In6As3SbP2 in P31m, -3% strain applied along the [0001] axis / GGA-PBE (remark: doubtful: so small a gap may close between the k-points) / theoretical VBM–CBM gap: 0.02 eV
NbWS2Se2 in P-6m2 / GFN1-xTB (tight binding) / DOS near E_F (about ±0.2 eV): 0.844 states/eV per atom
Pb2ZrHfO6 in P4mm / GGA-PBE / theoretical minimum vertical band gap: 2.422 eV
WMoS2Se2 in Pm, +2% biaxial strain in the (001) plane / HSE (remark: doubtful: it includes the strain energy of another functional's geometry) / strain energy per atom: 10.06 meV/atom
defect chalcopyrite CdGa2Se4, (001)-plane biaxial strain: +1.5% / LDA / hole effective mass m_h* harmonically averaged over directions: 0.256 mₑ / strain energy per atom: 1.547 meV/atom / average in-plane normal stress (+ tensile, − compressive): 0.657 GPa
In2AsSb in P-4m2, at 4.5 GPa / GGA-PBE / ΔV/V: -8.364 %
ZnGeN2 in P3m1, +1.6% strain applied along the [11-20] axis / GGA-PBE / unit-cell parameter a: 3.209 angstrom / c: 5.343 angstrom / ρ_calc: 5.723 g/cm^3 / mean nearest-neighbour distance: 1.892 angstrom / minimum distance from Ge to its nearest neighbors: 1.798 angstrom / first-shell Ge bond distance (max.): 2.009 angstrom
Cu4In3GaO8 in P2/m, at 3 GPa / GGA-PBEsol / first-shell Ga bond distance (max.): 2.053 angstrom / ΔV/V: -2.158 %